With r2SCAN+rVV10, we obtain for the reaction Ru(chd)(CO)3 → Ru(chd)(CO)2* + CO* (Ru(chd)(CO)3 = tricarbonyl(1,3-cyclohexadiene)ruthenium) at a full inhibitor layer of ethanol (bound by EtOH → C2H5O* + ½ H2; 6.7 per nm²), less one molecule per cell, on clean (100)-oriented TiN surface (lateral cell area: 1.78 nm²) (remark: an unconfirmed saddle) a reacting Ru-C distance at the transition state of 2.77 Å and a reacting C-Ti distance at the transition state of 2.39 Å.
Calculations on tricarbonyl(trimethylenemethane)ruthenium adsorbed on a full inhibitor layer of (dimethylamino)trimethylsilane (bound by SiMe3(NMe2) + H* → SiC3H9* + C2H7N; 2.5 per nm²), less one molecule per cell, on hydroxylated SiO2(101) in the α-cristobalite phase with 4.9 single (Q³) silanol sites per nm² (lateral cell area: 1.63 nm²) with r2SCAN+rVV10 yield a shortest distance from the molecule's O to the surface's H of 2.27 Å, a height of the precursor's Ru above the undisturbed layer's top heavy atom of 0.5 Å and a net Bader charge of the adsorbed molecule of 0.01 e.
With transition-state theory on r2SCAN+rVV10, we obtain for the reaction Hf(NMe2)4 → C8H23HfN4* + H* (by C-H scission; Hf(NMe2)4 = tetrakis(dimethylamido)hafnium) at a full inhibitor layer of butyl(dimethylamino)dimethylsilane (bound by SiMe2(nBu)(NMe2) → SiC8H20N* + ½ H2; 1.9 per nm²), less one molecule per cell, on bare Ru(0001) slab (lateral cell area 1.57 nm², under 10 Pa of gas) (remark: not checked against measurements; a higher saddle may lie on the way; an unconfirmed saddle; no path to this product was searched; the inhibitors move aside, over an unknown barrier; with estimated vibrations) a log10 of the net rate per site in s⁻¹, ignoring competing reactions (150 °C) of 4.1, a log10 of the net rate per site in s⁻¹, ignoring competing reactions (250 °C) of 4.1 and a log10 of the net rate per site in s⁻¹, ignoring competing reactions (350 °C) of 4.0.
Calculations on the reaction SiMe3(NHSiMe3) → SiMe3* + NHSiMe3* (with one of the surface's OH pulled off it and onto the Si, so that the unit has no bond to the surface; SiMe3(NHSiMe3) = hexamethyldisilazane) on a-HfO2 (6.7 OH/nm²) (lateral cell area: 1.19 nm²) with rev-vdW-DF2//r2SCAN+rVV10 (remark: r2SCAN+rVV10 missed its lab check on barriers; one patch of a glass that a learned potential made) yield an activation barrier (from the adsorbed state) of 1.34 eV and a transition-state energy (relative to the separated reactants) of 0.41 eV.